DFT results

When trigonal Cu-Al compound Cu<sub>2</sub>Al<sub>3</sub> [P-3m1] (+1.6% equibiaxial strain in (0001), other strain components zero) is calculated with PBEsol, the average DOS within approximately ±0.2 eV of the Fermi level is 0.276 states/eV per atom, the E(ε) − E(0) is 6.200 meV atom⁻¹ and the half-trace of the in-plane stress tensor (compression negative) is 4.055 GPa.